Calculated properties

At the r2SCAN+rVV10 level, the band of the bend of NH bonded to two Si (the lower in wavenumber of 2 such; one mode per cell) at the reacting site before the step N-H* + Hf(NMe2)4 → N-Hf(NMe2)3* + HNMe2 on β-Si3N4(0001) with surface densities of 6.0 nm⁻² for NH2 and 6.0 nm⁻² for NH (1.5 nm² cell) shows a relative weight of the specified vibration in the band of 74 %. According to PBEsol, the antipolar Pbca polymorph of HfO2 containing 6.25% vanadium in its cation sublattice and 3.12% nitrogen in its anion sublattice (stress-free, one quasi-random Hf30V2O62N2 cell) (remark: not checked against measurements) has a total energy relative to the ferroelectric orthorhombic phase (Pca21) of -10.0 meV per formula unit.